DFT results

1. O_Rh in RhAl(110) (Al/Rh-terminated, site depth 0.2 Å), O does not stay on-site when relaxed: RPBE on rescaled rev-vdW-DF2 geometries (remark: the same calculation in rev-vdW-DF2 missed its lab check on pure metals; metastable, as the impurity lies lower away from the site) incorporation energy of O in place of Rh (vs. gaseous H₂O less H₂ for O, crystalline Rh for the removed atom) 2.10 eV
2. amorphous MoO₃ with 4.1 × 10¹⁴ OH/cm² (model of Mo native oxide), reaction O-H* + HfCl4 → O-HfCl3* + HCl at a full inhibitor layer of acetic acid (bound by AcOH + OH* → C2H3O2* + H2O; 4.1 per nm²), less one molecule per cell,, in-plane cell area 1.46 nm², pressure of the gas 10 Pa: transition-state theory on HSE06-D3(BJ)//r2SCAN+rVV10 (remark: not checked against measurements; a structure isn't fully relaxed; from a constrained structure, not a true saddle; one patch of a glass that a learned potential made; the reference layer relaxed to a lower form; the true top may be higher; with estimated vibrations) activation energy for reaction out of the adsorbed state from the Arrhenius equation at 250 °C 0.36 eV, log10 of the first-order rate constant for reaction of the adsorbed species, in s⁻¹, at 250 °C 9.6, decadic logarithm of the reaction probability per incident molecule at 250 °C 0.0
3. atomic nitrogen occupying a subsurface interstice of aluminum/scandium-terminated Al₃Sc(111), least strongly bound atom of the N adlayer (4.6 nm⁻², 4 per cell), lowest-energy site at a depth of 2.15 to 4.3 Å, other adatoms remaining on the surface: BEEF-vdW on rescaled rev-vdW-DF2 geometries (remark: the same calculation in rev-vdW-DF2 missed its lab check on pure metals) ΔE vs. N(ads) 0.65 eV
4. amorphous In-Ga oxide (In:Ga = 1:1), In atom (bonded to 6 O at 2.10 to 2.55 Å), defect-free, quenched sample 4: r2SCAN with semicore states (remark: such values missed their lab check, which had only other elements; a learned potential made the glass; the sign means little, as η is near 1) nuclear quadrupole interaction constant C_Q(¹¹⁵In) 153 MHz
5. Si-terminated (112) slab of tetragonal WSi₂ with S substituted at one Si site 2.5 Å below the surface: r2SCAN+rVV10 on rescaled rev-vdW-DF2 geometries (remark: the same calculation in rev-vdW-DF2 missed its lab check on pure metals) incorporation energy of S in place of Si (vs. gaseous H₂S less H₂ for S, crystalline Si for the removed atom) 1.17 eV, energy of segregation from the corresponding site 4.4 Å deep to this site (negative if favorable) -0.05 eV
6. dissociation of adsorbed SiH₂I₂ into adsorbed SiHI₂ and H on O-covered, Si-terminated tetragonal MoSi₂(112) (12.1 O nm⁻²), in-plane cell area 1.24 nm²: optB88-vdW//rev-vdW-DF2 (remark: the same calculation in rev-vdW-DF2 missed its lab check on clean surfaces' barriers; the surface itself rearranges; the layer has a lower arrangement that the search missed; may include a further rebuilding of the surface) activation barrier relative to the adsorbed reactant 1.07 eV, E_TS − E(separately adsorbed products) 1.36 eV
7. a-Al₂O₃ (7.2 OH/nm²), reaction W(CO)6 → W(CO)5* + CO at a full inhibitor layer of (dimethylamino)trimethylsilane (bound by SiMe3(NMe2) + H* → SiC3H9* + C2H7N; 2.7 per nm²), less one molecule per cell,, in-plane cell area 1.11 nm², pressure of the gas 10 Pa: transition-state theory on rev-vdW-DF2//r2SCAN+rVV10 (remark: not checked against measurements; one patch of a glass that a learned potential made; the slab has a lower form; with estimated vibrations) log10 of the site-normalised net rate (s⁻¹) at 150 °C, parallel reactions not considered -13.9, log10 of the site-normalised net rate (s⁻¹) at 250 °C, parallel reactions not considered -11.5, log10 of the site-normalised net rate (s⁻¹) at 350 °C, parallel reactions not considered -9.9
8. free-standing (101) slab of nonpolar orthorhombic (Pbcn) ZrO₂ with 7 cation layers, bare slab, Miller indices for a 5.0 × 5.6 × 5.2 Å cell: r2SCAN+rVV10 (remark: not checked against measurements; the Pbcn crystal isn't quite a minimum) average Bader charge on the cations of cation plane 1, counting from the surface of higher vacuum energy 2.62 e, average Bader charge on the cations of cation plane 2, counting from the surface of higher vacuum energy 2.66 e, average Bader charge on the cations of cation plane 3, counting from the surface of higher vacuum energy 2.67 e, average Bader charge on the cations of cation plane 4, counting from the surface of higher vacuum energy 2.69 e, average Bader charge on the cations of cation plane 5, counting from the surface of higher vacuum energy 2.68 e, average Bader charge on the cations of cation plane 6, counting from the surface of higher vacuum energy 2.67 e
9. CH₃CH₂CH₂C* on Al-terminated RuAl(100): rev-vdW-DF2 (remark: this method missed its lab check) ΔE_f [CH₄(g)/H₂(g) reference] 3.80 eV
10. polar orthorhombic (Pca21) ZrO2 with Er on 6.25% of the cation sites and compensating vacancies on 1.56% of the O sites, (001) film at +2% biaxial strain, one quasi-random Zr30Er2O63 cell, single domain, axis 1 the long one and 3 along the polarization as counted from fluorite: DFT (r2SCAN) (remark: not checked against measurements) piezoelectric tensor element e33 -1.95 C m⁻², piezoelectric tensor element e31 -3.08 C m⁻², piezoelectric tensor element e32 -2.11 C m⁻², piezoelectric tensor element e15 -0.56 C m⁻², piezoelectric tensor element e24 0.50 C m⁻²
11. hydrogen-passivated Si(100)-2×1 surface with one H bonded to each dimer Si atom, reaction Si-H* + ZrCl4 → Si-Cl* + ZrHCl3 (ligand's swap with surface hydrogen), in-plane supercell area of 1.18 nm²: HSE06-D3(BJ)//r2SCAN+rVV10 (remark: not checked against measurements) activation energy E_a measured from the adsorbed state 1.09 eV, transition state energy E_TS referenced to the non-interacting reactants 0.41 eV, activation barrier for the reverse reaction, starting from the adsorbed products 0.23 eV, largest energy rise from any state to any later state along the reaction coordinate, including product desorption 1.81 eV
12. gaseous PCl2(NHMe): PBE0-D3(BJ) dipole moment of the molecule, μ 3.11 D, HOMO level -7.70 eV, theoretical H-L gap 6.83 eV, vibrational zero-point energy 153.7 kJ/mol, standard molar entropy at 298 K 359 J/(mol K), harmonic vibrational frequency of the most intense IR band 473 cm-1
13. SiMe2(NMe2)2 adsorbed on amorphous SiO2 with 4.1 Si-CH3 per nm², undissociated, 0.69 molecules/nm²: HSE06-D3//r2SCAN+rVV10 (remark: not checked against measurements; one small patch, and a learned potential made the glass) binding energy to the surface (negative if bound) -0.75 eV
14. the gas-phase dissociative electron attachment e⁻ + SnCl2(OiPr) → SnCl2 + OiPr⁻: PBE0-D3(BJ)//ωB97X-D3(BJ) (remark: not checked against measurements) 0 K thermochemical threshold energy -0.28 eV
15. hydroxylated wurtzite ZnO(0001) (5.6 bridging OH/nm²), band of the Zn-O stretch of O bonded to Mo and Zn (mixed with the skeletal bend at Mo bonded to Cl and four O; one mode per cell) at the reacting site after the step O-H* + MoO2Cl2 → O-MoO2Cl* + HCl, in-plane cell area of 1.1 nm²: r2SCAN+rVV10 (remark: not checked against measurements; the slab has an unscreened polarization field; the product may have lower forms) surface-normal component of the infrared intensity per cell 14 km/mol
16. restructured amorphous Si₃N₄ surface bearing NH₂ and NH following uptake of 0.9 HCl per nm², removal of one surface atom as NH3(g), surface area of 1.16 nm² per cell: rev-vdW-DF2//r2SCAN+rVV10 (remark: not checked against measurements; a rebuilt layer, which a real surface needn't reach; an upper bound; one patch of a glass that a learned potential made) E_removal (easiest site found, any ligands from the surface) 2.93 eV